DFT results

Formula, Method, Remark, Result
"P42/mnm MnF2(110) on F-43m CdTe(100), fit 2", r²SCAN+rVV10, -, work of separation 0.565 J/m²; shortest interatomic distance across the interface 2.50 Å; interfacial dipole shift 0.470 eV
"Fm-3m MgO(100) on P63/mmc SrAgP(10-14), fit 2", r²SCAN+rVV10, -, work of separation 0.584 J/m²; shortest interatomic distance across the interface 2.27 Å; interfacial dipole shift -0.629 eV
VN(100) deposited on SrS2(112), r²SCAN+rVV10, this method failed a lab check: work of separation, work of separation 0.984 J/m²
CaO2(001) deposited on SrZnO2(101), r²SCAN+rVV10, -, work of separation 1.07 J/m²; shortest interatomic distance across the interface 2.10 Å; interfacial dipole shift 1.35 eV
Sr3SnO(100) deposited on Ti2AlC(0001), r²SCAN+rVV10, -, work of separation 2.07 J/m²; shortest interatomic distance across the interface 2.90 Å; work function difference (film minus the substrate) -1.52 eV
Cr(110)–ZrSiO4(100) (zircon structure) interface, r²SCAN+rVV10, this method failed a lab check: a work of adhesion's change between two substrates, work of separation 1.42 J/m²
Ge2As2Te5(0001) deposited on MgS(100), r²SCAN+rVV10, -, work of separation 0.373 J/m²; shortest interatomic distance across the interface 3.19 Å; interfacial dipole shift -0.0539 eV
NbIr(101) deposited on GdScO3(110), r²SCAN+rVV10, this method failed a lab check: work of separation, work of separation 2.46 J/m²
KF(100) deposited on CaTiO3(010), r²SCAN+rVV10, -, work of separation 1.62 J/m²; shortest interatomic distance across the interface 2.11 Å; interfacial dipole shift -2.68 eV
Ag(111)–NbC(110) (rock salt structure) interface, r²SCAN+rVV10, -, work of separation 2.47 J/m²; work of adhesion Wad (at most 2γ_metal) 2.47 J/m²; Young contact angle θY 6.31 degrees; vertical distance across the interface 2.30 Å
"In(101) deposited on Sr2Ru3O10(100), fit 2", r²SCAN+rVV10, -, work of separation 1.84 J/m²; shortest interatomic distance across the interface 2.06 Å; work function difference (film minus the substrate) -0.163 eV
SrSiO3(10-1) deposited on cubic ZrO2(111), r²SCAN+rVV10, -, work of separation 0.915 J/m²; shortest interatomic distance across the interface 2.11 Å; interfacial dipole shift -1.04 eV
TaGe2(10-11) deposited on NbGe2(10-11), r²SCAN+rVV10, -, work of separation 3.63 J/m²; shortest interatomic distance across the interface 2.65 Å; work function difference (film minus the substrate) 0.445 eV
VH2(111) deposited on PdGa(100), r²SCAN+rVV10, -, work of separation 1.45 J/m²; shortest interatomic distance across the interface 1.81 Å; work function difference (film minus the substrate) 0.0169 eV
Cs2PbCl6(100) deposited on orthorhombic BiVO4(010), r²SCAN+rVV10, -, work of separation 0.224 J/m²; shortest interatomic distance across the interface 3.05 Å; interfacial dipole shift -0.821 eV
Ag(111) deposited on BaNiO3(10-10), r²SCAN+rVV10, this method failed a lab check: work of separation, work of separation 0.556 J/m²